Simulation summary

Within LAK on r2SCAN geometries, an H atom (neighbours Ga at 1.55 Å (which has 3 O); nearest O at 2.62 and 2.77 Å) at interstitial H (charge -1; as H on metal; nearest metals Ga at 1.6 Å, Ga at 2.9 Å, In at 3.4 Å, In at 3.4 Å and Ga at 3.5 Å) in amorphous In-Ga-O with In:Ga = 1:5 (remark: such values missed their lab check, which had only other elements; a learned potential made the glass; usually not the lowest form at this charge) is found to have a C_Q(²H) of 0.082 MHz and an asymmetry η_Q of the quadrupole coupling tensor of 0.01.
An H atom (of a hydroxyl; nearest O at 0.977 and 1.84 Å; its O has Zn at 1.94 Å (which has 5 O), In at 2.13 Å (4 O)) at interstitial H (charge -1; as a hydroxyl; nearest metals Zn at 2.3 Å, Zn at 2.4 Å, Ga at 2.6 Å, In at 2.6 Å and In at 3.0 Å) in amorphous In-Ga-Zn oxide (In:Ga:Zn = 1:3:2) was studied in LAK on r2SCAN geometries (remark: such values missed their lab check, which had only other elements; a learned potential made the glass; metals trap two of the electrons, and in HSE06 such forms are almost never as stable as charge +1), where its C_Q(²H) equals 0.249 MHz and its asymmetry η_Q of the quadrupole coupling tensor equals 0.07.